{"formula": "Ag₂ScSn₃Se₆", "sg": "C2/m", "xc": "r²SCAN", "EFG Vzz (Ag) [×10²¹ V/m²]": -1.99, "η of the EFG at Ag": 0.88, "EFG Vzz (Sc) [×10²¹ V/m²]": 1.85, "η of the EFG at Sc": 0.10, "magnitude of the Sc quadrupole coupling constant [MHz]": 9.86, "highest pure quadrupole resonance frequency of scandium [MHz]": 2.11}
{"formula": "Y₂TiRh₄P₃", "sg": "P4̄m2", "xc": "r²SCAN", "EFG Vzz (Y) [×10²¹ V/m²]": -2.52, "η of the EFG at Y": 0.47, "EFG Vzz (Ti) [×10²¹ V/m²]": 0.77, "η of the EFG at Ti": 0.00, "magnitude of the Ti quadrupole coupling constant [MHz]": 4.59, "highest pure quadrupole resonance frequency of titanium [MHz]": 0.983}
{"formula": "ScTi₂B₆", "sg": "P6/mmm", "xc": "r²SCAN", "EFG Vzz (Sc) [×10²¹ V/m²]": 0.97, "η of the EFG at Sc": 0.00, "magnitude of the Sc quadrupole coupling constant [MHz]": 5.17, "highest pure quadrupole resonance frequency of scandium [MHz]": 1.11, "EFG Vzz (Ti) [×10²¹ V/m²]": 2.51, "η of the EFG at Ti": 0.00}
{"formula": "Tl₃BS₃", "sg": "P2₁/m", "xc": "r²SCAN", "EFG Vzz (B) [×10²¹ V/m²]": 2.42, "η of the EFG at B": 0.01, "magnitude of the B quadrupole coupling constant [MHz]": 2.37, "highest pure quadrupole resonance frequency of boron [MHz]": 1.19}
{"formula": "Li4CrGeO6", "sg": "C2", "xc": "r2SCAN+U", "EFG Vzz (Cr) [×10²¹ V/m²]": -8.50, "η of the EFG at Cr": 0.08, "magnitude of the Cr quadrupole coupling constant [MHz]": 30.8, "highest pure quadrupole resonance frequency of chromium [MHz]": 15.4, "EFG Vzz (Ge) [×10²¹ V/m²]": 4.34, "η of the EFG at Ge": 0.00}
{"formula": "Sr3YZn4", "sg": "P4/mmm", "xc": "r²SCAN", "EFG Vzz (Y) [×10²¹ V/m²]": 6.76, "η of the EFG at Y": 0.00}
{"formula": "PbTe", "sg": "P6₃/mmc", "xc": "r2SCAN+rVV10", "EFG Vzz (Pb) [×10²¹ V/m²]": 1.84, "η of the EFG at Pb": 0.00, "EFG Vzz (Te) [×10²¹ V/m²]": -1.69, "η of the EFG at Te": 0.00}
{"formula": "Ba₂MnO₄", "sg": "Pnma", "xc": "r2SCAN+U", "EFG Vzz (Mn) [×10²¹ V/m²]": -9.80, "η of the EFG at Mn": 0.57, "magnitude of the Mn quadrupole coupling constant [MHz]": 78.2, "highest pure quadrupole resonance frequency of manganese [MHz]": 22.2}
{"formula": "Ba₃LaY₂Cu₆O₁₄", "sg": "Fmm2", "xc": "r²SCAN", "EFG Vzz (La) [×10²¹ V/m²]": 5.19, "η of the EFG at La": 0.36, "magnitude of the La quadrupole coupling constant [MHz]": 25.9, "highest pure quadrupole resonance frequency of lanthanum [MHz]": 5.47}
{"formula": "C₁₅H₁₈O₃S", "sg": "P2₁", "xc": "r2SCAN+rVV10", "EFG Vzz (S) [×10²¹ V/m²]": -1.27, "η of the EFG at S": 0.41, "magnitude of the S quadrupole coupling constant [MHz]": 2.13, "highest pure quadrupole resonance frequency of sulfur [MHz]": 1.10}
{"formula": "Na3ScNp2S6", "sg": "C2/m", "xc": "r²SCAN", "EFG Vzz (Sc) [×10²¹ V/m²]": -0.24, "η of the EFG at Sc": 0.10, "magnitude of the Sc quadrupole coupling constant [MHz]": 1.30, "highest pure quadrupole resonance frequency of scandium [MHz]": 0.279}
{"formula": "CuInI₃Br", "sg": "P1", "xc": "r2SCAN+rVV10", "EFG Vzz (Cu) [×10²¹ V/m²]": -0.61, "η of the EFG at Cu": 0.27, "magnitude of the Cu quadrupole coupling constant [MHz]": 3.22, "highest pure quadrupole resonance frequency of copper [MHz]": 1.63, "EFG Vzz (In) [×10²¹ V/m²]": 1.14, "η of the EFG at In": 0.43}
{"formula": "Ta₄InC₂S", "sg": "P6̄m2", "xc": "r²SCAN", "EFG Vzz (In) [×10²¹ V/m²]": -21.2, "η of the EFG at In": 0.00, "magnitude of the In quadrupole coupling constant [MHz]": 395, "highest pure quadrupole resonance frequency of indium [MHz]": 65.8, "EFG Vzz (C) [×10²¹ V/m²]": 0.31, "η of the EFG at C": 0.00}
{"formula": "Sr₄SnI₄", "sg": "C2/m", "xc": "r2SCAN+rVV10", "EFG Vzz (Sn) [×10²¹ V/m²]": -3.23, "η of the EFG at Sn": 0.98}
{"formula": "Zr₆SiTe₂", "sg": "P6̄2m", "xc": "r²SCAN", "EFG Vzz (Si) [×10²¹ V/m²]": -3.27, "η of the EFG at Si": 0.00, "EFG Vzz (Te) [×10²¹ V/m²]": -1.01, "η of the EFG at Te": 0.00}
{"formula": "Ba₂Pt₃IrO₁₂", "sg": "C2/m", "xc": "r²SCAN", "EFG Vzz (Ba) [×10²¹ V/m²]": -1.59, "η of the EFG at Ba": 0.04, "magnitude of the Ba quadrupole coupling constant [MHz]": 9.05, "highest pure quadrupole resonance frequency of barium [MHz]": 4.53}
{"formula": "LaAg₂", "sg": "Cmcm", "xc": "r²SCAN", "EFG Vzz (La) [×10²¹ V/m²]": -9.29, "η of the EFG at La": 0.45, "magnitude of the La quadrupole coupling constant [MHz]": 46.3, "highest pure quadrupole resonance frequency of lanthanum [MHz]": 9.72, "EFG Vzz (Ag) [×10²¹ V/m²]": 4.43, "η of the EFG at Ag": 0.12}
{"formula": "Zn₃PAt₃", "sg": "Pm", "xc": "r2SCAN+rVV10", "EFG Vzz (P) [×10²¹ V/m²]": -0.51, "η of the EFG at P": 0.91}
{"formula": "Hf₆O", "sg": "R3̄", "xc": "r²SCAN", "EFG Vzz (Hf) [×10²¹ V/m²]": -8.70, "η of the EFG at Hf": 0.74, "magnitude of the Hf quadrupole coupling constant [MHz]": 709, "highest pure quadrupole resonance frequency of hafnium [MHz]": 143, "EFG Vzz (O) [×10²¹ V/m²]": -0.11, "η of the EFG at O": 0.00}
{"formula": "Sr₂Au₂Zn", "sg": "Immm", "xc": "r²SCAN", "EFG Vzz (Sr) [×10²¹ V/m²]": -2.28, "η of the EFG at Sr": 0.37, "magnitude of the Sr quadrupole coupling constant [MHz]": 16.8, "highest pure quadrupole resonance frequency of strontium [MHz]": 2.77, "EFG Vzz (Zn) [×10²¹ V/m²]": 5.71, "η of the EFG at Zn": 0.10}
{"formula": "CeCd₂MnO₆", "sg": "P2₁/c", "xc": "r2SCAN+U", "EFG Vzz (Cd) [×10²¹ V/m²]": -7.23, "η of the EFG at Cd": 0.19, "EFG Vzz (Mn) [×10²¹ V/m²]": 1.11, "η of the EFG at Mn": 0.86, "magnitude of the Mn quadrupole coupling constant [MHz]": 8.88, "highest pure quadrupole resonance frequency of manganese [MHz]": 2.40}
{"formula": "Fr₂YbF₄", "sg": "I4/mmm", "xc": "r²SCAN", "EFG Vzz (Fr) [×10²¹ V/m²]": -2.45, "η of the EFG at Fr": 0.00}
{"formula": "Pd₈SnP₂", "sg": "C2/m", "xc": "r²SCAN", "EFG Vzz (Sn) [×10²¹ V/m²]": 7.36, "η of the EFG at Sn": 0.23, "EFG Vzz (P) [×10²¹ V/m²]": -1.63, "η of the EFG at P": 0.19}
{"formula": "(C10H10N2)(C4O4)", "sg": "P-1", "xc": "r2SCAN+rVV10", "EFG Vzz (N) [×10²¹ V/m²]": -2.98, "η of the EFG at N": 0.41, "magnitude of the N quadrupole coupling constant [MHz]": 1.47, "highest pure quadrupole resonance frequency of nitrogen [MHz]": 1.26}
{"formula": "Ca2Cu4AgGe3", "sg": "P-4m2", "xc": "r²SCAN", "EFG Vzz (Ca) [×10²¹ V/m²]": 0.82, "η of the EFG at Ca": 0.18, "magnitude of the Ca quadrupole coupling constant [MHz]": 0.804, "highest pure quadrupole resonance frequency of calcium [MHz]": 0.172, "EFG Vzz (Ag) [×10²¹ V/m²]": 8.05, "η of the EFG at Ag": 0.00}
{"formula": "MgTa₂(P₂O₇)₃", "sg": "P2₁/c", "xc": "r²SCAN", "EFG Vzz (Mg) [×10²¹ V/m²]": 0.68, "η of the EFG at Mg": 0.67, "magnitude of the Mg quadrupole coupling constant [MHz]": 3.27, "highest pure quadrupole resonance frequency of magnesium [MHz]": 0.914, "EFG Vzz (Ta) [×10²¹ V/m²]": -5.57, "η of the EFG at Ta": 0.71}
{"formula": "GaAl₂Te₃", "sg": "C2/m", "xc": "r2SCAN+rVV10", "EFG Vzz (Ga) [×10²¹ V/m²]": -9.76, "η of the EFG at Ga": 0.03, "magnitude of the Ga quadrupole coupling constant [MHz]": 40.4, "highest pure quadrupole resonance frequency of gallium [MHz]": 20.2}
{"formula": "C₁₆H₁₆I₂O₁₄Zn₂", "sg": "C2", "xc": "r2SCAN+rVV10", "EFG Vzz (I) [×10²¹ V/m²]": 109, "η of the EFG at I": 0.16, "magnitude of the I quadrupole coupling constant [MHz]": 1809, "highest pure quadrupole resonance frequency of iodine [MHz]": 540}
{"formula": "C6H8Cl2N2O2Zn", "sg": "Pc", "xc": "r2SCAN+rVV10", "EFG Vzz (Zn) [×10²¹ V/m²]": 3.24, "η of the EFG at Zn": 0.40, "magnitude of the Zn quadrupole coupling constant [MHz]": 9.57, "highest pure quadrupole resonance frequency of zinc [MHz]": 2.79}
{"formula": "W3Ir2N", "sg": "P4132", "xc": "r²SCAN", "EFG Vzz (W) [×10²¹ V/m²]": -7.39, "η of the EFG at W": 0.90, "EFG Vzz (N) [×10²¹ V/m²]": 1.46, "η of the EFG at N": 0.00, "magnitude of the N quadrupole coupling constant [MHz]": 0.721, "highest pure quadrupole resonance frequency of nitrogen [MHz]": 0.541}
{"formula": "CoPO₄", "sg": "I4̄", "xc": "r2SCAN+U", "EFG Vzz (O) [×10²¹ V/m²]": 9.15, "η of the EFG at O": 0.20, "magnitude of the O quadrupole coupling constant [MHz]": 5.67, "highest pure quadrupole resonance frequency of oxygen [MHz]": 1.69}
{"formula": "Y2MnAlC", "sg": "P4/mmm", "xc": "r²SCAN", "EFG Vzz (Al) [×10²¹ V/m²]": -0.42, "η of the EFG at Al": 0.00, "magnitude of the Al quadrupole coupling constant [MHz]": 1.50, "highest pure quadrupole resonance frequency of aluminum [MHz]": 0.450, "EFG Vzz (C) [×10²¹ V/m²]": -0.79, "η of the EFG at C": 0.00}